Task: estimate the vdW-DF2 result for CF₂ over Ir(111) partly covered by a (2×2) O adlayer of one-quarter monolayer in fcc threefold hollows (associative (non-dissociative) adsorption at 0.98 nm⁻²) (remark: at best metastable, as a reacted form is lower in r2SCAN+rVV10).
Answer: shortest bond from adsorbate C to surface Ir 1.90 Å

Q: What does rev-vdW-DF2 give for CH₂NCH* on Al/Ir-terminated IrAl(110)?
A: The shortest bond from adsorbate C to surface Ir is 2.14 Å, the shortest bond from adsorbate C to surface Al is 2.52 Å, the shortest bond from adsorbate N to surface Al is 1.95 Å, the longest C-H bond length within the adsorbate is 1.10 Å and the longest C-N bond length within the adsorbate is 1.42 Å.